{"formula": "Ru(0001) with one fcc-bound H atom per top-layer Ru atom", "case": "surface Ru atom (bonded to 2 H and 9 Ru, and to F of the adsorbate; level with the adsorbate-free surface's top heavy atom) beside reacted ClF3 (split into ClF2 (on Ru) and F (on Ru)), adsorption density 0.99 nm⁻²", "xc": "r²SCAN ΔSCF on r²SCAN+rVV10 geometries", "remark": "its lab check passed, but had no case like this; other products may be lower", "core-level Ru 3d5/2 binding energy (from the Fermi level, calibrated to one measured line) [eV]": 280.06, "core-level Ru 3d5/2 binding-energy shift (relative to the substrate's own line) [eV]": 0.07, "initial-state part of the Ru 3d5/2 shift (relative to the substrate's own line) [eV]": 0.15, "final-state (screening) part of the Ru 3d5/2 shift (relative to the substrate's own line) [eV]": -0.08}
{"formula": "non-crystalline SiO2 with 4.1 surface OH groups per square nanometer", "case": "reaction O-H* + Ru(tmm)(CO)3 → O-Ru(CO)3(tmm·H)* (Ru(tmm)(CO)3 = tricarbonyl(trimethylenemethane)ruthenium) at a full inhibitor layer of trimethoxy(propyl)silane (bound by Si(nPr)(OMe)3 + H* → SiC5H13O2* + CH4O; 2.8 per nm²), less one molecule per cell,, in-plane cell area 1.45 nm²", "xc": "optB88-vdW//r²SCAN+rVV10", "remark": "not checked against measurements; an unconfirmed saddle; one patch of a glass that a learned potential made; the slab has a lower form", "transition-state energy (relative to the separated reactants) [eV]": 0.43, "activation barrier (from the adsorbed state) [eV]": 1.52, "shift of the transition-state energy by the inhibitor (inhibited less uninhibited surface, each at its best site) [eV]": 0.53}
{"formula": "electron-impact polar dissociation of TiI gas to I⁻ + Ti⁺", "xc": "PBE0-D3(BJ)//ωB97X-D3(BJ)", "remark": "not checked against measurements", "thermochemical threshold energy at 0 K [eV]": 6.79}
{"formula": "monoclinic HfO2", "sg": "P21/c", "case": "Mg on Hf's site, charge -2, no free-carrier scattering, 1e20 defects/cm³, averaged over directions", "xc": "PBEsol (partly with r²SCAN force constants) + T-matrix and Boltzmann transport", "remark": "the same calculation in r2SCAN missed its lab check on dopants that give free carriers; the defect's scattering is probably a little low; the host's anharmonic force constants fit less well than usual", "reduction of the lattice thermal conductivity at 300 K [%]": 17, "added thermal resistivity at 300 K [m K/kW]": 15}
{"formula": "Mo(110) with one threefold-site O atom per two top-layer Mo atoms (2×1 periodicity)", "case": "surface Mo atom (bonded to 2 O and 10 Mo, and to O of the adsorbate; 1.1 Å below the adsorbate-free surface's top heavy atom) beside intact adsorbed acetone, adsorption density 0.89 nm⁻²", "xc": "r²SCAN+rVV10", "shortest bond length Mo-O [Å]": 2.05, "longest bond length Mo-O [Å]": 2.09, "shortest bond length Mo-Mo [Å]": 2.62, "longest bond length Mo-Mo [Å]": 3.18, "bond length Mo-O (to the adsorbate) [Å]": 2.26}
{"formula": "fluorine-on-oxygen substitutional defect in amorphous indium-gallium-zinc oxide (In:Ga:Zn molar ratio of 2:1:2)", "case": "O site with Ga–O = 1.90 Å and In–O = 2.04, 2.11 Å before defect formation", "xc": "r²SCAN", "remark": "a learned potential made the glass; not checked against measurements; one site in one model", "reaction energy of filling the O vacancy (negative if favourable) (from ½F2, charge 0 when empty and +1 when filled, Fermi level at the conduction band minimum) [eV]": -4.46, "reaction energy of filling the O vacancy (negative if favourable) (from ½F2, charge +2 when empty and +1 when filled, Fermi level at the conduction band minimum) [eV]": -3.95}
{"formula": "CuAl2", "sg": "I4/mcm", "case": "free-standing 0.75 nm thick (101) film, 12 atomic planes, both surfaces ending in Al 0.34 Å above the adjacent Cu plane as cut, ordered H overlayer adsorbed on the upper surface at a coverage of 4.3 atoms nm⁻²", "xc": "PBEsol on rescaled r²SCAN geometries", "density of states at the Fermi level (per atom of the conductor) [states/(eV atom)]": 0.379}
{"formula": "low-density non-crystalline InGaZnO4 (mass density 5.24 g/cm³)", "case": "O atom (bonded to 1 In and 2 Zn; to 2 In and 2 Zn without the defect; 1.67 Å from the defect) at interstitial H (charge -1; as a hydroxyl; nearest metals Ga at 2.5 Å, Zn at 2.5 Å, In at 2.7 Å, Zn at 3.0 Å and In at 3.1 Å)", "xc": "r²SCAN", "remark": "such values missed their lab check; a learned potential made the glass; it may ionize in a larger cell; metals trap two of the electrons, and in HSE06 such forms are almost never as stable as charge +1; includes a lasting rearrangement of the glass", "quadrupole coupling C_Q of ¹⁷O [MHz]": 2.52, "field-gradient asymmetry η": 0.37}
{"formula": "(100) silicon substrate, originally bare with buckled dimers in a p(2×2) pattern, that has taken up 0.8 × 10¹⁴ HBr/cm²", "case": "recoil ejection of Br from the surface, Br knocked outward at 0° to the surface normal, no atom higher, 1 Br-Si bond to the substrate, 1.18 nm² supercell at 0 K", "xc": "r²SCAN", "remark": "this method missed its lab check on differences between elements' cohesive energies", "frozen-atom removal energy (to take neutral Br far away with every atom frozen) [eV]": 3.64}
{"formula": "aqueous reaction H2O + [B(OH)3(OSiH3)]⁻ → [B(OH)4]⁻ + SiH3(OH)", "case": "1 M in pure H2O, no dissociation, no explicit solvent waters", "xc": "ωB97M-V/SMD//B3LYP-D4", "remark": "checked against only a few measurements", "Gibbs energy of reaction at 25 °C [kJ/mol]": 7.0, "electronic energy of reaction [kJ/mol]": 20.9}
{"formula": "monoclinic ZrO2", "sg": "P21/c", "case": "interstitial Zr, charge +1, spin 1/2, about C1 symmetry, nucleus: Zr with 7 O at 2.06 to 2.33 Å and 1 Zr at 2.57 Å, 2.57 Å from the atom with the most spin", "xc": "HSE", "remark": "hardly checked against measurements for such a metal; much of the isotropic part may be the PAW potential's error; the isotropic part is numerically unsure by about 3 MHz; the orbital term is left out, and may be large; the isotropic part lacks core polarization", "principal ⁹¹Zr hyperfine value (smallest in size) [MHz]": 3.84, "principal ⁹¹Zr hyperfine value (middle in size) [MHz]": 8.46, "principal ⁹¹Zr hyperfine value (largest in size) [MHz]": 13.2}
{"formula": "α-Al2O3", "case": "Fe incorporated on the Al sublattice, +2 charge state with 3 unpaired e⁻", "xc": "r²SCAN", "distance from Fe to O (the 3 nearest O) [Å]": 1.81, "stretching force constant between Fe and O (the 3 nearest O) [eV/Å²]": 11.2, "distance from Fe to O (the 4th to 6th nearest O) [Å]": 1.92, "stretching force constant between Fe and O (the 4th to 6th nearest O) [eV/Å²]": 5.7}
{"formula": "SiO2 on (001) silicon (model 3)", "case": "O atom (bonded to 2 Si at 1.65 to 1.66 Å with an angle of 156°; 1.9 Å from the defect's centre; at the interface) at a Si vacancy (charge 0; 0.6 Å into the Si from the interface) in a stack", "xc": "r²SCAN ΔSCF on HSE06 geometries", "remark": "atoms' shifts narrowly missed their lab check; one small model of the interface; includes a wider rearrangement of the stack; atoms move off their sites", "core-level O 1s binding-energy shift (relative to the mean line inside the amorphous SiO2 without the defect) [eV]": -1.06}
{"formula": "NH2* → NH* + H* on the Mo/N-terminated β-Mo2N(001) surface", "xc": "RPBE//rev-vdW-DF2", "activation barrier from the adsorbed reactant [eV]": 1.25}
{"formula": "gas-phase reaction RuO3 → RuO + O2", "xc": "PBE0-D3(BJ)", "remark": "the same calculation in ωB97M-V missed its lab check on main-group barriers; the saddle lies below the separated products; the products need a change of spin", "activation enthalpy at 298 K (one step) [kJ/mol]": 287.9, "activation entropy at 298 K and 1 bar (one step) [J/(mol K)]": 16}
{"formula": "amorphous Ga-Zn oxide (Ga:Zn = 1:5)", "case": "O atom (bonded to 4 Zn; 3.57 Å from the defect) (the higher in coupling of 2 such) at an O vacancy (charge 0; the missing O was bonded to 4 Zn; nearest metals Zn at 1.5 Å, Zn at 1.7 Å, Zn at 2.0 Å, Zn at 2.1 Å and Zn at 2.8 Å)", "xc": "r²SCAN", "remark": "such values missed their lab check; a learned potential made the glass", "quadrupole coupling C_Q of ¹⁷O [MHz]": 0.81, "field-gradient asymmetry η": 0.69}
{"formula": "free-standing Hf0.5Zr0.5O2 slab (parent phase: polar orthorhombic Pca21, orientation: (011), cation layers: 8)", "case": "polarization along the c axis, alternating Hf/Zr layers, coverage of 1 HCl per 37 Å² on each surface", "xc": "r²SCAN on r²SCAN+rVV10 geometries", "remark": "not checked against measurements", "energy of the crystal that it was cut from relative to the bulk monoclinic (P21/c) phase [meV per cation]": 54.6}
{"formula": "reaction CHBrI2(g) + e⁻ → CBrI2⁻(g) + H(g)", "xc": "ωB97M-V//ωB97X-D3(BJ)", "remark": "not checked against measurements", "thermochemical threshold energy at 0 K [eV]": 1.58}
{"formula": "SiCl2F2 adsorbed on δ-Ni2Si(100) (b < a < c setting) with Ni termination", "xc": "rev-vdW-DF2", "shortest bond from adsorbate Cl to surface Ni [Å]": 2.37, "longest F-Si bond length within the adsorbate [Å]": 1.58, "Si-Cl bond length within the adsorbate [Å]": 2.05}
{"formula": "amorphous As2Se3 with one added Cu atom", "case": "in charge state 0, mean value across supercells", "xc": "r²SCAN+rVV10 on r²SCAN geometries", "remark": "not checked against measurements; a learned potential made the glass; charge or spin leaves the guest in some cells; the guest binds to a flaw of the glass in some cells", "barrier to migrate 10 Å from its lowest site [eV]": 0.79}
{"formula": "Si2CN4", "sg": "Aea2", "case": "H interstitial", "xc": "DD-RSH-CAM", "distance from the H atom to its nearest neighbour, N (charge +1) [Å]": 1.01, "distance from the H atom to its nearest neighbour, C (charge -1) [Å]": 1.10}
{"formula": "the reaction SiHF* → SiF* + H* on Si-terminated MnP-type RhSi(011) (axes b < a < c)", "xc": "rev-vdW-DF2", "remark": "this method missed its lab check", "activation barrier from the adsorbed reactant [eV]": 0.41}
{"formula": "gas-phase dissociative ionization e⁻ + InMe3(NCMe) → InMe3⁺ + MeCN + 2 e⁻", "case": "NCMe: acetonitrile", "xc": "PBE0-D3(BJ)//ωB97X-D3(BJ)", "remark": "not checked against measurements", "thermochemical threshold energy at 0 K [eV]": 8.33}
{"formula": "amorphous indium-gallium oxide (1:5 In:Ga)", "case": "O atom (bonded to 3 Ga; 3.79 Å from the defect) at interstitial H (charge +1; as a hydroxyl; nearest metals Ga at 2.4 Å, Ga at 2.5 Å, In at 2.5 Å, Ga at 2.8 Å and Ga at 2.9 Å)", "xc": "LAK on r²SCAN geometries", "remark": "such values missed their lab check; a learned potential made the glass", "quadrupole coupling C_Q of ¹⁷O [MHz]": 5.70}
{"formula": "bare Cu(111)", "case": "full inhibitor layer of iodoethane (bound by EtI → C2H5* + I*), 1.48 nm² cell, 2.7 molecules per nm²", "xc": "r²SCAN+rVV10", "diameter of the widest opening once the most weakly held molecule is removed [Å]": 5.1, "fraction of the surface covered by the molecules' van der Waals spheres": 0.83, "diameter of the widest opening [Å]": 1.5, "mean height of the molecules' top atoms above the surface [Å]": 3.8}
{"formula": "layered hexagonal phase of GaN with an ytterbium cation fraction of 8.33%, constrained to stay flat", "case": "zero stress, one Ga44Yb4N48 special quasirandom structure (SQS)", "xc": "HSE06 on r²SCAN+rVV10 geometries", "remark": "not checked against measurements", "energy relative to the wurtzite phase [meV per formula unit]": 418.5}
{"formula": "gas-phase ion-pair formation e⁻ + Ir(iPr-amd)(CO)2 → Ir(iPr-amd)(CO)⁻ + CO⁺ + e⁻", "case": "iPr-amd: N,N'-diisopropylacetamidinato", "xc": "r²SCAN-D4//ωB97X-D3(BJ)", "remark": "not checked against measurements", "thermochemical threshold energy at 0 K [eV]": 15.64}
{"formula": "Rh", "sg": "Fm-3m", "case": "Sc on Rh's site at the 1/2⟨110⟩ edge dislocation, Burgers vector 1/2⟨110⟩, line along ⟨112⟩, glide plane (111), one defect per 9.3 Å of line", "xc": "GGA-PBEsol", "distance from Sc to its nearest atom (at the core) [Å]": 2.6, "Löwdin charge of Sc (at the core) [e]": 0.34, "distance of its best site from the core's centre [Å]": 3.0, "excess Voronoi volume of its best site in the clean core [%]": 6.7}
{"formula": "the aqueous cleavage of the Si-N bond of Si(OH)3-NHCH3 (a cluster model of SiCN) by OH⁻", "case": "3 further explicit waters, etchant at 1 mol/L, associative path", "xc": "ωB97M-V/SMD//B3LYP-D4", "remark": "this method missed its lab check; ωB97M-V's Si-N barriers are far below those from measured etch rates", "gas-phase electronic part of the Gibbs energy barrier at 25 °C [kJ/mol]": 68.6, "continuum solvation part of the Gibbs energy barrier at 25 °C [kJ/mol]": -11.3, "zero-point part of the Gibbs energy barrier at 25 °C [kJ/mol]": -8.0, "thermal enthalpy part of the Gibbs energy barrier at 25 °C [kJ/mol]": 1.1, "entropic (-TΔS) part of the Gibbs energy barrier at 25 °C [kJ/mol]": -3.1}
{"formula": "AlN(0001) with a mixed 3:1 OH:H2O termination covering all outermost Al atoms", "case": "etch step *Al + *OH + HF(g) + NH3(g) → *Al-F + H2O(g) + NH3(g) (HF turning OH into H2O, with NH3 as the proton's relay), A_cell = 1.00 nm²", "xc": "HSE06-D3(BJ)//r²SCAN+rVV10", "remark": "not checked against measurements; a barrierless path may exist; a higher saddle may lie on the way; other bonds change too; the polar slab has an unscreened field; the saddle covers only a later part of the step; the saddle covers only part of the step; the surface is metastable, as it has a lower form", "reverse barrier (from the adsorbed products) [eV]": 0.64}
{"formula": "O vacancy in amorphous In–Ga–Zn–O with a cation ratio In:Ga:Zn of 4:1:1", "case": "174-atom model no. 4, EF = E_CBM, chemical potential from ½O2", "xc": "DD-PBE0", "remark": "a learned potential made the glass; not checked against measurements; corrected for the glass's own relaxation", "formation energy at the most stable site (charge +2) [eV]": 1.63}
{"formula": "TaP", "sg": "I41md", "case": "free-standing 0.43 nm thick (112) film, 4 atomic layers, unlike faces with the top one Ta-terminated, 300 K, current along [1-10]", "xc": "r²SCAN", "remark": "not checked against measurements", "ballistic conductance per width (Fermi level shifted by -0.2 eV) [G₀/nm]": 2.57, "ballistic conductance per width (Fermi level shifted by -0.1 eV) [G₀/nm]": 0.943, "ballistic conductance per width (Fermi level shifted by +0.1 eV) [G₀/nm]": 0.830, "ballistic conductance per width (Fermi level shifted by +0.2 eV) [G₀/nm]": 1.67}